Calculated properties

crystal; symmetry; system; theory; remark; result
NaSnP; P63mc; +3% biaxial strain in the (10-10) plane, other dimensions held; DFT (PBE); doubtful; hole eff. mass (directional harmonic avg.) 0.479 m_e
monoclinic SnGeSiS6; Cc, no. 9; at 2 GPa; DFT (PBE); -; "maximum distance from Si to its first-shell neighbors 2.166 Å; dilatation ΔV/V -8.494 %"
trigonal CsTlTiF6; P3m1, no. 156; -; DFT-LDA; doubtful; hole eff. mass (directional harmonic avg.) 2.658 m_e
cubic CuIn5O8; F-43m, no. 216; +1.5% uniaxial strain along [001]; r2SCAN meta-GGA; -; mean atomic volume 13.4 Å^3/atom